First-principles data

SevenNet-0 (machine-learned potential) gives ordered Si0.5Sn0.25Ge0.25 (Cc) (uniaxial [001] strain of -2%) a volume of 24.3 Å³ per atom.